Simulation summary

[r²SCAN shifted to the HSE06 gap+SOC] Rb4Cd2PbGe (space group Amm2): RI (long-wavelength limit) = 3.32, ε_inf = 11.0, real part of the complex refractive index at 589 nm = 3.81, birefringence Δn at long wavelengths = 0.615, Δn(589 nm) = 1.912, lowest photon energy with direct absorption coefficient α_dir ≥ 1 μm⁻¹ = 0.74 eV